* monoclinic O<sub>8</sub>RaV<sub>4</sub> (space group C2/m, No. 12): r2SCAN+U calculated minimum direct energy gap 0.49 eV
* trigonal Li<sub>2</sub>Se<sub>2</sub>Sr (space group P-3m1, No. 164): r2SCAN+rVV10 compression modulus 40 GPa